{"formula": "tetragonal Hf2Ti2MoIr3", "sg": "I-4m2", "case": "(001) in-plane biaxial strain of +1%", "xc": "HSE06", "calculated VBM–CBM gap [eV]": 0.00}